First-principles data

| formula | symmetry | method | remark | result |
|---|---|---|---|---|
| CsK2Au3Sb2 | R-3m | DD-RSH-CAM with spin-orbit coupling | - | calculated E_g 1.48 eV |
| Mo3AsSe3 | P63/m | PBE | - | calculated E_g 0.00 eV |
| Pa2N2Po | I4/mmm | r2SCAN | the magnetic order is undecided | maximum local magnetic moment 0.63 μB; saturation magnetization 0.23 T; absolute spin polarisation at the Fermi level 100 %; energetic preference for ferromagnetism over the lowest-lying alternative ordering 3 meV per magnetic atom |
| AuGaBr4 | C2221 | r2SCAN | - | atomic volume 36.6 Å3/atom |
| triclinic CsTl₄F₅ | P1̄, triclinic | r²SCAN+rVV10 | - | atomic volume 22.0 Å3/atom |
| monoclinic Tl₄SnSe₃S | Cc, monoclinic | r²SCAN+rVV10 | - | E_f -0.48 eV per atom |
| orthorhombic AuClF | Ibam, orthorhombic | HSE06 | - | calculated minimum vertical gap between the valence and conduction bands 2.50 eV |
| rock salt yttrium nitride | Fm3̄m, cubic | PBE | - | net spin moment 0.00 μ_B/atom |